formula & symmetry & case & theory & remark & result \\
\hline
non-crystalline In–Ga–Zn oxide with [In]:[Ga]:[Zn] = 3:2:1 & - & O atom (bonded to 3 In and 1 Ga at 1.97 to 2.15 Å), defect-free, quenched sample 3 & r²SCAN with semicore states & such values missed their lab check; a learned potential made the glass; the sign means little, as η is near 1 & quadrupole coupling C_Q of ¹⁷O 0.74 MHz \\
cubic Cu & Fm$\bar{3}$m & I adatom on the (111) surface, unreconstructed, with the A step (close-packed, with a square microfacet), on the vicinal (557) surface with terraces 12.4 Å wide, one I per 7.6 Å of step, with I at the step, bonded to 2 Cu of the step's edge, 2 Cu of the step's foot and 1 Cu of the terrace & DFT-PBEsol & not checked against measurements & energy relative to its best terrace site -0.14 eV \\
IrH(PF$_3$)$_3$ + HCl → IrH$_2$Cl(PF$_3$)$_3$ (gas phase, oxidative addition) & - & - & ωB97X-D3(BJ) & - & reaction entropy at 298 K and 1 bar -153.5 J/(mol K); zero-point contribution to the reaction enthalpy 11.7 kJ/mol \\
amorphous-phase Y$_2$O$_3$ & - & one He atom, at one cell's bottleneck, in a ring of 3 Y and 3 O atoms, centred 1.77 Å from the nearest atom of the undisturbed glass, closest contact He to O 2.06 Å & r²SCAN on r²SCAN+rVV10 geometries & not checked against measurements; a learned potential made the glass; bonds of the glass change; counted from a lower form of the glass & barrier to permeation (highest point of the easiest path through the glass, relative to the free gas) 1.68 eV; barrier to diffusion (highest point of the easiest path through the glass, relative to the lowest site) 1.38 eV \\
Ru(0001)-(2×2) with 0.25 ML of O in hcp sites & - & C atom (bonded to 3 H and C; one of 8 alike) of intact adsorbed Hf(NEt2)4, coverage 0.57 per nm² & r²SCAN ΔSCF on r²SCAN+rVV10 geometries & not checked against measurements & initial-state part of the C 1s shift (relative to C bonded to 3 H and C in gaseous Hf(NEt2)4, after adding the adsorbate-free surface's work function) 1.19 eV \\
SiH$_2$Cl$_2$* dissociating to SiHCl$_2$* and H* on δ-Ni$_2$Si(100) (b < a < c), Ni-terminated and precovered with 22.9 Ni/nm² & - & 1.05 nm² cell & rev-vdW-DF2 & this method missed its lab check on clean surfaces' barriers; the saddle is mainly another motion than the bond's breaking & reverse activation barrier from the separately adsorbed products 2.03 eV; energy of the transition state relative to the gas-phase reactant -0.93 eV \\
HfZrO$_4$ & Pc & strontium–tantalum defect pair (SrHf–TaHf), polar orthorhombic phase, Hf and Zr in alternate (001) planes, charge -2, spin 1/2, about C1 symmetry, nucleus: O with 1 Ta at 2.04 Å, 1 Zr at 2.13 Å and 1 Hf at 2.14 Å, 2.04 Å from the atom with the most spin & r²SCAN on HSE06 geometries & - & quadrupole coupling eQVzz/h of ¹⁷O 2.33 MHz; net spin on the atom (in its Voronoi cell) 0.040 electrons \\
clean Al(111) surface & - & surface Al atom (bonded to 9 Al, and to N of the adsorbate; 0.2 Å above the adsorbate-free surface's top heavy atom; one of 2 alike) beside the adsorbed product of the step N2H4 → NH2* + NH2* (N2H4 dissociates at its N-N bond), coverage 0.91 per nm² & r²SCAN on r²SCAN+rVV10 geometries & the product may have lower forms & Bader charge of Al (ground state) 0.64 e; Bader charge of Al (with the core hole, counting its charge) -0.60 e \\
restructured, hydroxylated tetragonal-phase SrTiO$_3$(001) slab, SrO-terminated, with OH bridging pairs of Sr and lattice OH, 3.3 OH per square nanometre swapped for F & - & reaction OH(surface) + 1/2 F2(g) → F(surface) + 1/2 O2(g) + 1/2 H2(g), 1.21 nm² cell & HSE06//r²SCAN+rVV10 & not checked against measurements & mean reaction energy (from zero up to this coverage) -1.08 eV \\
GaP & - & nitrogen–zinc defect pair (NP–ZnGa), charge -1 & DFT-r2SCAN & such values missed their lab check, which had only other elements; one k-point can split like atoms by about 0.3 eV & initial-state Ga 2p binding-energy shift from the perfect crystal (mean over 3 atoms 2.5 Å from the defect's centre) 0.00 eV; initial-state P 2p binding-energy shift from the perfect crystal (mean over 3 atoms 3.0 Å from the defect's centre) -0.64 eV; initial-state P 2p binding-energy shift from the perfect crystal (mean over 5 atoms 3.9 Å from the defect's centre) -0.26 eV; initial-state Ga 2p binding-energy shift from the perfect crystal (mean over 5 atoms 4.1 Å from the defect's centre) -0.41 eV; initial-state P 2p binding-energy shift from the perfect crystal (mean over 3 atoms 4.6 Å from the defect's centre) -0.25 eV \\
(60$\bar{6}$1) twin boundary of TaN in its WC-type structure & - & - & DFT-r2SCAN & a lower structure may exist & radius of the largest interstitial hole, to the nearest nucleus 2.15 Å \\
CH$_3$CH(CH$_3$)O(a) → CH$_3$C(CH$_3$)O(a) + H(a) on the Pt(111) facet & - & - & optB88-vdW//rev-vdW-DF2 & the same calculation in rev-vdW-DF2 missed its lab check & activation barrier from the adsorbed reactant 0.23 eV \\
reaction CH$_4$* → CH$_3$* + H* on Si-terminated NbSi$_2$(10$\bar{1}$2) precovered with 7.8 CH$_3$ per nm² & - & 1.53 nm² cell & optB88-vdW//rev-vdW-DF2 & the same calculation in rev-vdW-DF2 missed its lab check on clean surfaces' barriers; the surface itself rearranges; the layer rearranges into a higher form than its reference, and a lower one may exist; may include a further rebuilding of the surface & reverse activation barrier from the separately adsorbed products 0.85 eV \\
sapphire (Al$_2$O$_3$) & - & gallium–copper defect pair (Ga$_\text{Al}$–Cu$_\text{i}$), charge 0, spin 1/2, about C3 symmetry, nucleus: Al with 6 O at 1.87 to 1.95 Å and 1 Cu at 2.28 Å, 4.37 Å from the atom with the most spin & PBEsol on HSE06 geometries & this charge is never the stable one; the isotropic part lacks core polarization & isotropic ²⁷Al hyperfine coupling a 3.82 MHz; axial ²⁷Al hyperfine coupling b (A∥ = a + 2b) 0.80 MHz \\
low quartz (SiO$_2$) & - & magnesium–tin defect pair (MgSi–SnSi), charge -1, spin 1/2, about C1 symmetry, nucleus: O with 1 Si at 1.60 Å and 1 Mg at 1.91 Å, 2.31 Å from the atom with the most spin & DFT-HSE06 & HSE06, which gave the structure, may spread the hole too far & principal ¹⁷O hyperfine value (smallest in size) -11.6 MHz; principal ¹⁷O hyperfine value (middle in size) -12.6 MHz; principal ¹⁷O hyperfine value (largest in size) -177 MHz; core-polarization part of the isotropic ¹⁷O hyperfine coupling 45.9 MHz \\
2nd TS for Si-O cleavage with OH⁻(aq) as the etching species and the Si(OH)F$_2$-OSiH$_3$ cluster standing in for SiO$_2$ & - & 6 further explicit waters, etchant at 1 mol/L, associative path; at this point: 3 H transfers & B3LYP-D4/C-PCM & - & Si-O distance (bond to the leaving group) 1.656 Å; magnitude of the imaginary frequency 925 cm-1 \\